Calculated properties

1. monoclinic-phase HfO<sub>2</sub>(001) capacitor with Ti<sub>3</sub>AlC(001) electrodes, Al atom (bonded to 1 O at 1.87 Å and 7 Ti at 2.74 to 3.10 Å; 3.2 Å from the defect's centre; in the electrode's outer plane) at La on Ti's site (0.5 Å outside the electrode's outer plane) in a stack: LAK ΔSCF on r2SCAN geometries (remark: atoms' shifts narrowly missed their lab check; one small model of the interface; atoms move off their sites; the stack's own moments are left out; the frozen core made Al's shifts 12% off in test molecules) Al 2p core-level shift relative to the mean binding energy inside the defect-free electrode 0.32 eV
2. amorphous Al2O3 on amorphous In3GaZn2O8, Al atom (bonded to 4 O at 1.74 to 1.80 Å; 4.0 Å from the defect's centre; 4.9 Å into the amorphous Al2O3 from the interface) at an O vacancy with added H (charge +3; 4.7 Å into the amorphous Al2O3 from the interface) in a stack: PBEsol ΔSCF on HSE06 geometries (remark: atoms' shifts narrowly missed their lab check; one small model of the interface; includes a wider rearrangement of the stack; atoms move off their sites; the passivant doesn't stay bonded at the defect; the frozen core made Al's shifts 12% off in test molecules) Al 2p core-level shift with respect to the mean binding energy in the interior of a-Al<sub>2</sub>O<sub>3</sub> without the defect 1.01 eV, aluminum 2p chemical shift excluding final-state screening, referred to the average photoemission line inside the amorphous Al<sub>2</sub>O<sub>3</sub> film without the defect 0.91 eV, ΔBE(Al 2p), final-state component, w.r.t. avg. BE inside defect-free a-Al<sub>2</sub>O<sub>3</sub> 0.10 eV
3. Al<sub>2</sub>O<sub>3</sub>/Al<sub>0.25</sub>Ga<sub>0.75</sub>N(0001) interface, Al atom (bonded to 1 O at 1.77 Å, 1 F at 1.79 Å and 2 N at 1.86 to 1.89 Å; bonded to the added F; 0.6 Å into the Al0.25Ga0.75N from the interface at the Ga face (0001) of Al0.25Ga0.75N) at an N vacancy with added F (charge 0; 0.6 Å into the Al0.25Ga0.75N from the interface at the Ga face (0001) of Al0.25Ga0.75N) in a stack: PBEsol ΔSCF on HSE06 geometries (remark: atoms' shifts narrowly missed their lab check; one small model of the interface; the glass has partly ordered; the frozen core made Al's shifts 12% off in test molecules) Al 2p binding energy shift referenced to the average in the interior of defect-free Al<sub>0.25</sub>Ga<sub>0.75</sub>N 0.98 eV, initial-state component of the Al 2p binding-energy shift, referenced to the average peak position inside the pristine Al<sub>0.25</sub>Ga<sub>0.75</sub>N 0.69 eV, screening contribution to the Al 2p core-level shift, referenced to the average inside the Al<sub>0.25</sub>Ga<sub>0.75</sub>N without the defect 0.29 eV
4. Al<sub>2</sub>O<sub>3</sub>/In<sub>0.5</sub>Ga<sub>0.5</sub>As(110) interface, Al atom (bonded to 1 F at 1.79 Å, 3 O at 1.83 to 1.90 Å and 1 As at 2.51 Å; bonded to the added F; 1.6 Å into the amorphous Al2O3 from the interface) at an As dangling bond (backed by two Ga and one In) with added F (charge -2; 0.7 Å into the amorphous Al2O3 from the interface) in a stack: HSE06 ΔSCF (remark: atoms' shifts narrowly missed their lab check; one small model of the interface; the alloy is an ordered stand-in; the passivant doesn't stay bonded at the defect; the defect has rebonded away from its first site; the frozen core made Al's shifts 12% off in test molecules) Al 2p core-level shift with respect to the mean binding energy in the interior of a-Al<sub>2</sub>O<sub>3</sub> without the defect -1.47 eV